Relaxed structures from a DFT study of these cases, among others:
- the reaction 1/2 F2(g) → F(surface) on initially bare Ir(100), after adsorbing 0.9 F per nm²
- the reaction F(g) → F(surface) on initially bare Ir(100), after adsorbing 0.9 F per nm²
- the reaction HF(g) → F(surface) + 1/2 H2(g) on initially bare Ir(100), after adsorbing 0.9 F per nm²
- the removal of one surface atom as Ir(g) on initially bare Ir(100), after adsorbing 0.9 F per nm²
- the removal of one surface atom as Ir(g) on bare Ir(100)
- the reaction 1/2 F2(g) → F(surface) on initially bare Ir(100), after adsorbing 3.4 F per nm²
- the reaction F(g) → F(surface) on initially bare Ir(100), after adsorbing 3.4 F per nm²
- the reaction HF(g) → F(surface) + 1/2 H2(g) on initially bare Ir(100), after adsorbing 3.4 F per nm²

They can include metastable forms and reference structures, such as a clean host or a free molecule. Learned potentials proposed many of the starting structures, and made any amorphous part.

The surface at one coverage (FIr80), relaxed in r2SCAN+rVV10 with the first 32 atoms held:
81
Lattice="10.8437 0 0 0 10.8437 0 0 0 27" pbc="T T F"
Ir 1.355 1.355 2
Ir 4.066 1.355 2
Ir 6.777 1.355 2
Ir 9.488 1.355 2
Ir 1.355 4.066 2
Ir 4.066 4.066 2
Ir 6.777 4.066 2
Ir 9.488 4.066 2
Ir 1.355 6.777 2
Ir 4.066 6.777 2
Ir 6.777 6.777 2
Ir 9.488 6.777 2
Ir 1.355 9.488 2
Ir 4.066 9.488 2
Ir 6.777 9.488 2
Ir 9.488 9.488 2
Ir 0 0 3.917
Ir 2.711 0 3.917
Ir 5.422 0 3.917
Ir 8.133 0 3.917
Ir 0 2.711 3.917
Ir 2.711 2.711 3.917
Ir 5.422 2.711 3.917
Ir 8.133 2.711 3.917
Ir 0 5.422 3.917
Ir 2.711 5.422 3.917
Ir 5.422 5.422 3.917
Ir 8.133 5.422 3.917
Ir 0 8.133 3.917
Ir 2.711 8.133 3.917
Ir 5.422 8.133 3.917
Ir 8.133 8.133 3.917
Ir 1.356 1.355 5.829
Ir 4.066 1.355 5.829
Ir 6.776 1.355 5.831
Ir 9.489 1.355 5.831
Ir 1.355 4.072 5.836
Ir 4.066 4.072 5.836
Ir 6.779 4.065 5.824
Ir 9.486 4.065 5.824
Ir 1.357 6.777 5.836
Ir 4.064 6.777 5.836
Ir 6.776 6.777 5.832
Ir 9.49 6.777 5.832
Ir 1.355 9.482 5.836
Ir 4.066 9.482 5.836
Ir 6.779 9.489 5.824
Ir 9.486 9.489 5.824
Ir 2.711 -0.001 7.769
Ir 8.133 0 7.772
Ir 2.711 2.711 7.769
Ir 5.429 2.712 7.763
Ir 8.133 2.711 7.772
Ir 10.837 2.712 7.763
Ir 0.012 5.428 7.788
Ir 2.711 5.423 7.8
Ir 5.409 5.428 7.788
Ir 8.133 5.416 7.765
Ir 0.012 8.126 7.788
Ir 2.711 8.132 7.801
Ir 5.409 8.126 7.788
Ir 8.133 8.138 7.765
Ir 5.429 10.842 7.764
Ir 10.837 10.842 7.763
Ir 1.353 1.355 9.574
Ir 4.069 1.355 9.574
Ir 6.776 1.355 9.578
Ir 9.489 1.355 9.578
Ir 1.349 4.041 9.579
Ir 4.073 4.041 9.579
Ir 6.781 4.061 9.581
Ir 9.484 4.061 9.581
Ir 6.806 6.777 9.579
Ir 9.459 6.777 9.579
Ir 1.349 9.513 9.579
Ir 4.073 9.513 9.579
Ir 6.781 9.493 9.581
Ir 9.484 9.493 9.581
Ir 1.259 6.777 9.651
Ir 4.163 6.777 9.651
F 2.711 6.774 11.174

The surface at one coverage (F4Ir80), relaxed in r2SCAN+rVV10 with the first 32 atoms held:
84
Lattice="10.8437 0 0 0 10.8437 0 0 0 27" pbc="T T F"
Ir 1.355 1.355 2
Ir 4.066 1.355 2
Ir 6.777 1.355 2
Ir 9.488 1.355 2
Ir 1.355 4.066 2
Ir 4.066 4.066 2
Ir 6.777 4.066 2
Ir 9.488 4.066 2
Ir 1.355 6.777 2
Ir 4.066 6.777 2
Ir 6.777 6.777 2
Ir 9.488 6.777 2
Ir 1.355 9.488 2
Ir 4.066 9.488 2
Ir 6.777 9.488 2
Ir 9.488 9.488 2
Ir 0 0 3.917
Ir 2.711 0 3.917
Ir 5.422 0 3.917
Ir 8.133 0 3.917
Ir 0 2.711 3.917
Ir 2.711 2.711 3.917
Ir 5.422 2.711 3.917
Ir 8.133 2.711 3.917
Ir 0 5.422 3.917
Ir 2.711 5.422 3.917
Ir 5.422 5.422 3.917
Ir 8.133 5.422 3.917
Ir 0 8.133 3.917
Ir 2.711 8.133 3.917
Ir 5.422 8.133 3.917
Ir 8.133 8.133 3.917
Ir 1.352 1.355 5.817
Ir 4.069 1.355 5.847
Ir 6.775 1.355 5.847
Ir 9.492 1.355 5.817
Ir 1.352 4.066 5.817
Ir 4.069 4.066 5.847
Ir 6.775 4.066 5.847
Ir 9.492 4.066 5.817
Ir 1.352 6.777 5.817
Ir 4.069 6.777 5.847
Ir 6.775 6.777 5.847
Ir 9.492 6.777 5.817
Ir 1.352 9.488 5.817
Ir 4.069 9.488 5.847
Ir 6.775 9.488 5.847
Ir 9.492 9.488 5.817
Ir 0 0 7.74
Ir 0 2.711 7.74
Ir 0 5.422 7.74
Ir 0 8.133 7.74
Ir 2.723 0 7.781
Ir 5.422 0 7.805
Ir 8.12 0 7.782
Ir 2.723 2.711 7.782
Ir 5.422 2.711 7.805
Ir 8.12 2.711 7.782
Ir 2.723 5.422 7.782
Ir 5.422 5.422 7.805
Ir 8.12 5.422 7.782
Ir 2.723 8.133 7.781
Ir 5.422 8.133 7.805
Ir 8.12 8.133 7.782
Ir 1.313 1.355 9.571
Ir 3.947 1.356 9.629
Ir 6.897 1.356 9.629
Ir 9.531 1.355 9.571
Ir 1.313 4.066 9.571
Ir 3.947 4.067 9.629
Ir 6.897 4.066 9.629
Ir 9.531 4.066 9.571
Ir 1.313 6.777 9.571
Ir 3.947 6.777 9.629
Ir 6.897 6.777 9.629
Ir 9.531 6.777 9.571
Ir 1.313 9.488 9.571
Ir 3.947 9.488 9.629
Ir 6.897 9.488 9.629
Ir 9.531 9.488 9.571
F 5.422 1.356 11.108
F 5.422 4.067 11.108
F 5.422 6.778 11.108
F 5.422 9.489 11.108

The surface at one coverage (F8Ir80), relaxed in r2SCAN+rVV10 with the first 32 atoms held:
88
Lattice="10.8437 0 0 0 10.8437 0 0 0 27" pbc="T T F"
Ir 1.355 1.355 2
Ir 4.066 1.355 2
Ir 6.777 1.355 2
Ir 9.488 1.355 2
Ir 1.355 4.066 2
Ir 4.066 4.066 2
Ir 6.777 4.066 2
Ir 9.488 4.066 2
Ir 1.355 6.777 2
Ir 4.066 6.777 2
Ir 6.777 6.777 2
Ir 9.488 6.777 2
Ir 1.355 9.488 2
Ir 4.066 9.488 2
Ir 6.777 9.488 2
Ir 9.488 9.488 2
Ir 0 0 3.917
Ir 2.711 0 3.917
Ir 5.422 0 3.917
Ir 8.133 0 3.917
Ir 0 2.711 3.917
Ir 2.711 2.711 3.917
Ir 5.422 2.711 3.917
Ir 8.133 2.711 3.917
Ir 0 5.422 3.917
Ir 2.711 5.422 3.917
Ir 5.422 5.422 3.917
Ir 8.133 5.422 3.917
Ir 0 8.133 3.917
Ir 2.711 8.133 3.917
Ir 5.422 8.133 3.917
Ir 8.133 8.133 3.917
Ir 1.356 1.349 5.833
Ir 4.066 1.349 5.833
Ir 6.777 1.349 5.833
Ir 9.488 1.349 5.833
Ir 1.356 4.073 5.833
Ir 4.066 4.073 5.833
Ir 6.777 4.073 5.833
Ir 9.488 4.073 5.833
Ir 1.355 6.771 5.833
Ir 4.066 6.771 5.833
Ir 6.777 6.771 5.833
Ir 9.488 6.771 5.833
Ir 1.356 9.495 5.833
Ir 4.066 9.495 5.833
Ir 6.777 9.495 5.833
Ir 9.488 9.495 5.833
Ir 0 0 7.763
Ir 2.711 0 7.763
Ir 5.422 0 7.763
Ir 8.133 0 7.763
Ir 0 2.711 7.782
Ir 2.711 2.711 7.782
Ir 5.422 2.711 7.782
Ir 8.133 2.711 7.782
Ir 0 5.422 7.763
Ir 2.711 5.422 7.763
Ir 5.422 5.422 7.763
Ir 8.133 5.422 7.763
Ir 0 8.133 7.782
Ir 2.711 8.133 7.782
Ir 5.422 8.133 7.782
Ir 8.133 8.133 7.782
Ir 1.355 1.426 9.617
Ir 4.066 1.426 9.617
Ir 6.777 1.426 9.617
Ir 9.488 1.426 9.617
Ir 1.355 3.996 9.617
Ir 4.066 3.996 9.617
Ir 6.777 3.996 9.617
Ir 9.488 3.996 9.617
Ir 1.355 6.848 9.617
Ir 4.066 6.848 9.617
Ir 6.777 6.848 9.617
Ir 9.488 6.848 9.617
Ir 1.355 9.418 9.617
Ir 4.066 9.418 9.617
Ir 6.777 9.418 9.617
Ir 9.488 9.418 9.617
F 1.356 0 11.129
F 4.067 0 11.13
F 6.779 0 11.129
F 9.489 0 11.129
F 1.356 5.422 11.129
F 4.067 5.422 11.13
F 6.778 5.422 11.129
F 9.489 5.422 11.129

The surface at one coverage (F12Ir80), relaxed in r2SCAN+rVV10 with the first 32 atoms held:
92
Lattice="10.8437 0 0 0 10.8437 0 0 0 27" pbc="T T F"
Ir 1.355 1.355 2
Ir 4.066 1.355 2
Ir 6.777 1.355 2
Ir 9.488 1.355 2
Ir 1.355 4.066 2
Ir 4.066 4.066 2
Ir 6.777 4.066 2
Ir 9.488 4.066 2
Ir 1.355 6.777 2
Ir 4.066 6.777 2
Ir 6.777 6.777 2
Ir 9.488 6.777 2
Ir 1.355 9.488 2
Ir 4.066 9.488 2
Ir 6.777 9.488 2
Ir 9.488 9.488 2
Ir 0 0 3.917
Ir 2.711 0 3.917
Ir 5.422 0 3.917
Ir 8.133 0 3.917
Ir 0 2.711 3.917
Ir 2.711 2.711 3.917
Ir 5.422 2.711 3.917
Ir 8.133 2.711 3.917
Ir 0 5.422 3.917
Ir 2.711 5.422 3.917
Ir 5.422 5.422 3.917
Ir 8.133 5.422 3.917
Ir 0 8.133 3.917
Ir 2.711 8.133 3.917
Ir 5.422 8.133 3.917
Ir 8.133 8.133 3.917
Ir 1.353 1.355 5.821
Ir 4.068 1.355 5.821
Ir 6.777 1.355 5.849
Ir 9.489 1.355 5.849
Ir 1.353 4.066 5.821
Ir 4.068 4.066 5.821
Ir 6.777 4.066 5.849
Ir 9.489 4.066 5.849
Ir 1.353 6.777 5.821
Ir 4.068 6.777 5.821
Ir 6.777 6.777 5.849
Ir 9.489 6.777 5.849
Ir 1.353 9.488 5.821
Ir 4.068 9.488 5.821
Ir 6.777 9.488 5.849
Ir 9.489 9.488 5.849
Ir 2.711 0 7.752
Ir 5.44 0 7.755
Ir 8.133 0 7.84
Ir 10.825 0.001 7.755
Ir 2.711 2.711 7.752
Ir 5.44 2.711 7.755
Ir 8.133 2.711 7.84
Ir 10.825 2.711 7.755
Ir 2.711 5.421 7.752
Ir 5.44 5.422 7.755
Ir 8.133 5.422 7.84
Ir 10.825 5.422 7.755
Ir 2.711 8.132 7.752
Ir 5.44 8.133 7.755
Ir 8.133 8.133 7.84
Ir 10.825 8.133 7.755
Ir 1.461 1.356 9.611
Ir 3.961 1.356 9.611
Ir 6.691 1.355 9.636
Ir 9.574 1.355 9.636
Ir 1.461 4.066 9.611
Ir 3.96 4.067 9.611
Ir 6.691 4.066 9.636
Ir 9.574 4.066 9.636
Ir 1.461 6.777 9.611
Ir 3.96 6.778 9.611
Ir 6.692 6.777 9.636
Ir 9.574 6.777 9.636
Ir 1.461 9.488 9.611
Ir 3.961 9.488 9.611
Ir 6.692 9.488 9.636
Ir 9.574 9.488 9.636
F 8.133 1.358 11.14
F 8.133 4.069 11.14
F 8.133 6.78 11.14
F 8.133 9.491 11.14
F 0.146 1.355 11.192
F 5.277 1.354 11.192
F 0.145 4.066 11.192
F 5.276 4.065 11.192
F 0.145 6.777 11.192
F 5.276 6.776 11.192
F 0.146 9.488 11.192
F 5.277 9.487 11.192

The surface at one coverage (F16Ir80), relaxed in r2SCAN+rVV10 with the first 32 atoms held:
96
Lattice="10.8437 0 0 0 10.8437 0 0 0 27" pbc="T T F"
Ir 1.355 1.355 2
Ir 4.066 1.355 2
Ir 6.777 1.355 2
Ir 9.488 1.355 2
Ir 1.355 4.066 2
Ir 4.066 4.066 2
Ir 6.777 4.066 2
Ir 9.488 4.066 2
Ir 1.355 6.777 2
Ir 4.066 6.777 2
Ir 6.777 6.777 2
Ir 9.488 6.777 2
Ir 1.355 9.488 2
Ir 4.066 9.488 2
Ir 6.777 9.488 2
Ir 9.488 9.488 2
Ir 0 0 3.917
Ir 2.711 0 3.917
Ir 5.422 0 3.917
Ir 8.133 0 3.917
Ir 0 2.711 3.917
Ir 2.711 2.711 3.917
Ir 5.422 2.711 3.917
Ir 8.133 2.711 3.917
Ir 0 5.422 3.917
Ir 2.711 5.422 3.917
Ir 5.422 5.422 3.917
Ir 8.133 5.422 3.917
Ir 0 8.133 3.917
Ir 2.711 8.133 3.917
Ir 5.422 8.133 3.917
Ir 8.133 8.133 3.917
Ir 1.355 1.356 5.837
Ir 4.066 1.356 5.837
Ir 6.777 1.356 5.837
Ir 9.488 1.356 5.837
Ir 1.355 4.065 5.827
Ir 4.066 4.065 5.827
Ir 6.777 4.065 5.827
Ir 9.488 4.065 5.827
Ir 1.355 6.777 5.828
Ir 4.066 6.777 5.828
Ir 6.777 6.777 5.828
Ir 9.488 6.777 5.828
Ir 1.355 9.49 5.828
Ir 4.066 9.49 5.828
Ir 6.777 9.49 5.828
Ir 9.488 9.49 5.828
Ir 0 2.719 7.778
Ir 2.711 2.719 7.778
Ir 5.422 2.719 7.778
Ir 8.133 2.719 7.778
Ir 0 5.423 7.783
Ir 2.711 5.423 7.783
Ir 5.422 5.423 7.783
Ir 8.133 5.423 7.783
Ir 0 8.133 7.784
Ir 2.711 8.133 7.784
Ir 5.422 8.133 7.784
Ir 8.133 8.133 7.784
Ir 0 10.837 7.778
Ir 2.711 10.837 7.779
Ir 5.422 10.837 7.779
Ir 8.133 10.837 7.778
Ir 1.355 1.356 9.642
Ir 4.066 1.356 9.642
Ir 6.777 1.356 9.642
Ir 9.488 1.356 9.642
Ir 1.355 4.073 9.617
Ir 4.066 4.073 9.617
Ir 6.777 4.073 9.617
Ir 9.488 4.073 9.617
Ir 1.355 6.778 9.618
Ir 4.066 6.778 9.618
Ir 6.777 6.778 9.618
Ir 9.488 6.778 9.618
Ir 1.355 9.482 9.618
Ir 4.066 9.482 9.618
Ir 6.777 9.482 9.618
Ir 9.488 9.482 9.617
F 0 1.357 11.193
F 2.711 1.357 11.193
F 5.422 1.357 11.193
F 8.133 1.357 11.193
F 1.356 4.003 11.488
F 4.067 4.003 11.488
F 6.778 4.003 11.488
F 9.489 4.003 11.488
F 1.356 6.777 11.488
F 4.067 6.777 11.488
F 6.777 6.778 11.488
F 9.488 6.778 11.488
F 1.356 9.555 11.489
F 4.067 9.555 11.489
F 6.778 9.555 11.489
F 9.489 9.555 11.489

The surface at one coverage (F24Ir80, net moment 0.9 μB), relaxed in r2SCAN+rVV10 with the first 32 atoms held:
104
Lattice="10.8437 0 0 0 10.8437 0 0 0 27" pbc="T T F"
Ir 1.355 1.355 2
Ir 4.066 1.355 2
Ir 6.777 1.355 2
Ir 9.488 1.355 2
Ir 1.355 4.066 2
Ir 4.066 4.066 2
Ir 6.777 4.066 2
Ir 9.488 4.066 2
Ir 1.355 6.777 2
Ir 4.066 6.777 2
Ir 6.777 6.777 2
Ir 9.488 6.777 2
Ir 1.355 9.488 2
Ir 4.066 9.488 2
Ir 6.777 9.488 2
Ir 9.488 9.488 2
Ir 0 0 3.917
Ir 2.711 0 3.917
Ir 5.422 0 3.917
Ir 8.133 0 3.917
Ir 0 2.711 3.917
Ir 2.711 2.711 3.917
Ir 5.422 2.711 3.917
Ir 8.133 2.711 3.917
Ir 0 5.422 3.917
Ir 2.711 5.422 3.917
Ir 5.422 5.422 3.917
Ir 8.133 5.422 3.917
Ir 0 8.133 3.917
Ir 2.711 8.133 3.917
Ir 5.422 8.133 3.917
Ir 8.133 8.133 3.917
Ir 1.357 1.355 5.849
Ir 4.065 1.36 5.819
Ir 6.774 1.357 5.818
Ir 9.488 1.36 5.81
Ir 4.067 4.066 5.827
Ir 6.78 4.066 5.814
Ir 9.488 4.066 5.816
Ir 1.357 6.778 5.849
Ir 4.065 6.772 5.819
Ir 6.774 6.775 5.818
Ir 9.488 6.773 5.81
Ir 4.066 9.488 5.823
Ir 6.776 9.488 5.817
Ir 9.484 9.488 5.813
Ir 1.36 4.066 5.864
Ir 1.354 9.488 5.86
Ir 8.143 8.134 7.749
Ir 8.143 10.842 7.749
Ir 0.016 0.023 7.794
Ir 2.684 0.018 7.792
Ir 0.019 2.7 7.805
Ir 2.687 2.702 7.806
Ir 5.416 2.705 7.758
Ir 8.14 2.711 7.752
Ir 0.019 5.433 7.805
Ir 2.687 5.431 7.806
Ir 5.416 5.428 7.758
Ir 8.14 5.422 7.752
Ir 0.016 8.11 7.794
Ir 2.684 8.115 7.792
Ir 5.415 8.134 7.751
Ir 5.415 10.842 7.75
Ir 1.341 9.488 9.537
Ir 4.099 1.341 9.636
Ir 6.796 1.352 9.586
Ir 9.465 1.356 9.589
Ir 1.349 4.066 9.603
Ir 4.062 4.066 9.589
Ir 6.79 4.066 9.583
Ir 9.497 4.066 9.572
Ir 4.099 6.792 9.636
Ir 6.796 6.78 9.586
Ir 9.465 6.777 9.588
Ir 4.071 9.488 9.594
Ir 6.789 9.488 9.585
Ir 9.487 9.488 9.572
F 1.332 8.149 10.916
F 1.33 10.826 10.917
F 4.134 2.712 11.15
F 4.128 5.42 11.149
F 1.334 2.745 11.218
F 1.332 5.386 11.219
F 4.037 8.147 11.162
F 4.033 10.829 11.161
F 9.572 1.358 11.435
F 9.572 6.775 11.434
F 9.555 9.488 11.442
F 6.717 1.353 11.463
F 6.716 4.066 11.455
F 9.525 4.066 11.451
F 6.716 6.779 11.463
F 6.717 9.488 11.457
F 2.846 1.507 13.016
F 2.841 6.626 13.017
F 3.147 4.066 13.191
Ir 1.571 2.807 13.274
Ir 1.569 5.323 13.275
F 0.273 1.52 13.384
F 0.269 6.609 13.385
F 0.043 4.064 13.645
F 1.817 2.727 15.12
F 1.815 5.402 15.121

The surface at one coverage (F24Ir80, net moment 3.8 μB), relaxed in r2SCAN+rVV10 with the first 32 atoms held:
104
Lattice="10.8437 0 0 0 10.8437 0 0 0 27" pbc="T T F"
Ir 1.355 1.355 2
Ir 4.066 1.355 2
Ir 6.777 1.355 2
Ir 9.488 1.355 2
Ir 1.355 4.066 2
Ir 4.066 4.066 2
Ir 6.777 4.066 2
Ir 9.488 4.066 2
Ir 1.355 6.777 2
Ir 4.066 6.777 2
Ir 6.777 6.777 2
Ir 9.488 6.777 2
Ir 1.355 9.488 2
Ir 4.066 9.488 2
Ir 6.777 9.488 2
Ir 9.488 9.488 2
Ir 0 0 3.917
Ir 2.711 0 3.917
Ir 5.422 0 3.917
Ir 8.133 0 3.917
Ir 0 2.711 3.917
Ir 2.711 2.711 3.917
Ir 5.422 2.711 3.917
Ir 8.133 2.711 3.917
Ir 0 5.422 3.917
Ir 2.711 5.422 3.917
Ir 5.422 5.422 3.917
Ir 8.133 5.422 3.917
Ir 0 8.133 3.917
Ir 2.711 8.133 3.917
Ir 5.422 8.133 3.917
Ir 8.133 8.133 3.917
Ir 1.352 1.347 5.835
Ir 4.054 1.349 5.841
Ir 6.773 1.359 5.844
Ir 9.497 1.357 5.825
Ir 1.354 4.069 5.821
Ir 4.068 4.064 5.821
Ir 6.775 4.058 5.811
Ir 9.486 4.068 5.816
Ir 1.356 6.789 5.837
Ir 4.059 6.775 5.834
Ir 6.775 6.773 5.838
Ir 9.501 6.777 5.832
Ir 1.351 9.489 5.834
Ir 4.069 9.487 5.833
Ir 6.775 9.491 5.821
Ir 9.485 9.489 5.821
Ir 8.131 2.714 7.735
Ir 8.123 5.435 7.748
Ir 0.02 0.017 7.782
Ir 2.682 0.015 7.785
Ir 8.151 0.002 7.754
Ir 0.015 2.718 7.783
Ir 2.693 2.706 7.776
Ir 5.43 2.68 7.778
Ir 0.013 5.427 7.777
Ir 2.709 5.433 7.777
Ir 5.439 5.433 7.755
Ir 0.02 8.118 7.768
Ir 2.691 8.122 7.785
Ir 5.42 8.133 7.784
Ir 8.149 8.138 7.767
Ir 5.416 10.842 7.81
Ir 3.97 4.054 9.539
Ir 3.957 1.373 9.587
Ir 6.869 1.368 9.631
Ir 9.534 1.398 9.582
Ir 1.35 4.065 9.554
Ir 6.774 4.068 9.598
Ir 9.591 4.08 9.563
Ir 4.021 6.751 9.579
Ir 6.795 6.765 9.635
Ir 9.543 6.763 9.569
Ir 1.339 9.463 9.585
Ir 4.004 9.499 9.6
Ir 6.813 9.49 9.614
Ir 9.537 9.491 9.595
F 0.114 6.861 10.839
F 0.108 1.489 10.862
F 2.695 6.776 10.935
F 5.433 1.393 11.084
F 5.305 4.079 11.103
F 8.199 4.066 11.093
F 5.417 9.502 11.116
F 2.575 1.337 11.151
F 8.181 1.337 11.217
F 5.424 6.791 11.165
F 8.165 6.753 11.175
F 2.663 9.377 11.164
F 8.175 9.441 11.166
F 0.019 9.654 11.161
F 1.772 4.363 11.58
F 10.212 4.138 12.521
F 4.126 0.029 12.955
F 3.868 2.695 12.986
Ir 2.741 1.245 13.17
F 1.479 10.753 13.199
F 0.691 6.326 13.316
Ir 0.955 4.496 13.407
F 1.193 2.502 13.518
F 2.613 4.731 14.163
F 2.92 1.213 15.012
F 0.153 4.508 15.079

The surface at one coverage (F32Ir80, net moment 4.1 μB), relaxed in r2SCAN+rVV10 with the first 32 atoms held:
112
Lattice="10.8437 0 0 0 10.8437 0 0 0 27" pbc="T T F"
Ir 1.355 1.355 2
Ir 4.066 1.355 2
Ir 6.777 1.355 2
Ir 9.488 1.355 2
Ir 1.355 4.066 2
Ir 4.066 4.066 2
Ir 6.777 4.066 2
Ir 9.488 4.066 2
Ir 1.355 6.777 2
Ir 4.066 6.777 2
Ir 6.777 6.777 2
Ir 9.488 6.777 2
Ir 1.355 9.488 2
Ir 4.066 9.488 2
Ir 6.777 9.488 2
Ir 9.488 9.488 2
Ir 0 0 3.917
Ir 2.711 0 3.917
Ir 5.422 0 3.917
Ir 8.133 0 3.917
Ir 0 2.711 3.917
Ir 2.711 2.711 3.917
Ir 5.422 2.711 3.917
Ir 8.133 2.711 3.917
Ir 0 5.422 3.917
Ir 2.711 5.422 3.917
Ir 5.422 5.422 3.917
Ir 8.133 5.422 3.917
Ir 0 8.133 3.917
Ir 2.711 8.133 3.917
Ir 5.422 8.133 3.917
Ir 8.133 8.133 3.917
Ir 1.359 1.348 5.796
Ir 4.074 1.345 5.797
Ir 9.483 1.345 5.798
Ir 6.776 1.354 5.801
Ir 1.353 4.073 5.817
Ir 4.069 4.061 5.829
Ir 6.775 4.072 5.831
Ir 9.483 4.063 5.827
Ir 1.356 9.485 5.83
Ir 4.071 9.491 5.832
Ir 6.78 9.488 5.83
Ir 9.487 9.491 5.833
Ir 1.353 6.781 5.891
Ir 4.057 6.773 5.907
Ir 6.777 6.78 5.892
Ir 9.493 6.773 5.904
Ir 0.001 2.699 7.728
Ir 2.712 2.687 7.742
Ir 5.428 2.687 7.745
Ir 8.132 2.691 7.744
Ir 2.716 5.299 7.745
Ir 10.832 5.309 7.744
Ir 0.009 0.043 7.768
Ir 2.692 0.038 7.77
Ir 5.416 0.042 7.777
Ir 8.13 0.046 7.775
Ir 5.424 5.309 7.778
Ir 8.121 5.314 7.778
Ir -0.001 8.279 7.778
Ir 2.723 8.263 7.764
Ir 5.429 8.262 7.775
Ir 8.137 8.271 7.782
F 2.702 6.759 9.169
F 5.425 6.791 9.205
F 8.141 6.799 9.206
F 10.817 6.769 9.164
Ir 1.349 1.383 9.594
Ir 4.047 1.382 9.645
Ir 6.777 1.394 9.644
Ir 9.496 1.407 9.627
Ir 1.351 3.99 9.588
Ir 4.049 3.978 9.606
Ir 6.778 3.988 9.616
Ir 9.503 3.994 9.606
Ir 4.075 9.523 9.605
Ir 6.779 9.537 9.607
Ir 9.491 9.567 9.618
Ir 1.355 9.56 9.653
F 1.282 8.012 10.759
F 4.065 5.349 10.893
F 6.796 5.344 10.918
F 9.506 5.363 10.898
F 3.913 8.085 11.108
F 6.799 8.146 11.118
F 4.191 0.007 11.204
F 6.799 0.006 11.224
F 9.502 0.06 11.234
F 1.305 4.861 11.229
F 3.982 2.676 11.258
F 6.749 2.677 11.268
F 9.504 2.7 11.256
F 9.56 8.359 11.255
F 1.284 1.768 11.457
F 1.776 10.169 11.632
F 2.518 6.33 12.829
F 5.46 6.608 12.928
Ir 3.618 7.787 13.075
Ir 6.696 8.09 13.142
F 8.425 7.092 13.164
F 5.034 9.186 13.236
F 0.568 7.816 13.262
Ir 9.662 8.681 13.275
F 7.929 9.627 13.289
Ir 1.898 9.351 13.449
F 10.806 10.278 13.485
F 2.954 0.002 13.773
F 3.732 7.383 14.872
F 6.638 7.956 14.995
F 9.655 8.696 15.136
F 1.808 8.987 15.262

The surface at one coverage (F32Ir80, net moment 3.3 μB), relaxed in r2SCAN+rVV10 with the first 32 atoms held:
112
Lattice="10.8437 0 0 0 10.8437 0 0 0 27" pbc="T T F"
Ir 1.355 1.355 2
Ir 4.066 1.355 2
Ir 6.777 1.355 2
Ir 9.488 1.355 2
Ir 1.355 4.066 2
Ir 4.066 4.066 2
Ir 6.777 4.066 2
Ir 9.488 4.066 2
Ir 1.355 6.777 2
Ir 4.066 6.777 2
Ir 6.777 6.777 2
Ir 9.488 6.777 2
Ir 1.355 9.488 2
Ir 4.066 9.488 2
Ir 6.777 9.488 2
Ir 9.488 9.488 2
Ir 0 0 3.917
Ir 2.711 0 3.917
Ir 5.422 0 3.917
Ir 8.133 0 3.917
Ir 0 2.711 3.917
Ir 2.711 2.711 3.917
Ir 5.422 2.711 3.917
Ir 8.133 2.711 3.917
Ir 0 5.422 3.917
Ir 2.711 5.422 3.917
Ir 5.422 5.422 3.917
Ir 8.133 5.422 3.917
Ir 0 8.133 3.917
Ir 2.711 8.133 3.917
Ir 5.422 8.133 3.917
Ir 8.133 8.133 3.917
Ir 1.355 1.349 5.791
Ir 4.065 1.349 5.804
Ir 6.775 1.352 5.806
Ir 9.486 1.355 5.805
Ir 1.353 4.072 5.819
Ir 4.074 4.064 5.826
Ir 6.782 4.077 5.83
Ir 9.486 4.073 5.833
Ir 1.352 9.476 5.82
Ir 4.071 9.485 5.826
Ir 6.779 9.482 5.829
Ir 9.485 9.486 5.836
Ir 1.355 6.772 5.886
Ir 4.062 6.774 5.906
Ir 6.781 6.777 5.892
Ir 9.495 6.777 5.91
Ir 0.006 0.028 7.744
Ir 2.704 0.031 7.731
Ir 2.691 2.676 7.723
Ir 5.42 2.677 7.744
Ir 10.841 2.684 7.738
Ir 5.434 0.036 7.76
Ir 8.143 0.04 7.775
Ir 8.127 2.69 7.752
Ir 0.006 5.314 7.776
Ir 2.71 5.293 7.756
Ir 5.421 5.298 7.778
Ir 8.138 5.314 7.791
Ir 2.714 8.244 7.753
Ir 10.837 8.249 7.777
Ir 5.423 8.258 7.778
Ir 8.134 8.264 7.791
F 0.079 6.792 9.247
F 2.687 6.767 9.211
F 5.421 6.778 9.208
F 8.147 6.799 9.224
Ir 4.049 1.349 9.631
Ir 1.349 1.355 9.606
Ir 6.771 1.395 9.635
Ir 9.495 1.405 9.632
Ir 1.365 3.962 9.621
Ir 4.035 3.977 9.581
Ir 6.771 3.988 9.615
Ir 9.513 3.998 9.618
Ir 4.043 9.535 9.587
Ir 6.774 9.541 9.605
Ir 1.355 9.606 9.604
Ir 9.517 9.553 9.62
F 6.784 5.345 10.927
F 9.545 5.36 10.923
F 4.05 8.061 11.034
F 4.158 5.332 11.068
F 6.751 8.16 11.144
F 3.958 0.017 11.199
F 6.704 0.034 11.206
F 9.435 0.057 11.229
F 4.034 2.681 11.224
F 6.796 2.687 11.266
F 9.568 2.692 11.26
F 9.61 8.343 11.281
F 1.33 1.277 11.499
F 1.374 4.09 11.483
F 1.787 6.654 11.604
F 1.55 9.229 11.598
Ir 3.496 6.657 12.362
F 5.367 6.652 13.041
F 5.077 9.431 12.96
Ir 6.513 8.269 13.142
F 8.206 7.185 13.239
F 7.809 9.776 13.226
Ir 9.491 8.719 13.305
F 0.327 7.688 13.496
F 10.753 10.279 13.465
F 3.11 5.344 13.605
Ir 1.608 9.238 13.622
F 2.723 10.716 13.622
F 3.131 7.979 13.796
F 6.391 8.205 14.985
F 9.366 8.827 15.166
F 1.51 9.119 15.46
